According to rVV10, orthorhombic Tl$_3$GaO$_4$Cl$_4$ (space group #42) has a bulk modulus B$_0$ of 32 GPa.
At the HSE06 hybrid DFT level, tetragonal MoGaAs (space group #129) (lattice fixed to that of TaGaAs) shows a computed electronic band gap of 0.00 eV.